Computed values

With PBEsol, we obtain for ZnPb$_{3}$STe$_{3}$ (space group #160) (fixed Hg$_{3}$ZnSTe$_{3}$ cell) a calculated VBM–CBM gap of 0.00 eV. Calculations on Zr3MoIr2 (space group Cmmm) (on the lattice of Ti3MoIr2) with HSE06 yield a calculated VBM–CBM gap of 0.00 eV. With PBEsol, we obtain for Mg$_{2}$Hg$_{2}$CdTe$_{5}$ (space group #160) a calculated VBM–CBM gap of 0.15 eV. In experiments on FeAsS (P21/c), the band gap is 0.78 eV. Calculations on arsenopyrite FeAsS with TPSSh yield a calculated VBM–CBM gap of 1.28 eV.